First-principles data

According to r²SCAN, Y₂S₃ (Fddd, orthorhombic) has a shear modulus of 32 GPa and a Young's modulus of 81 GPa.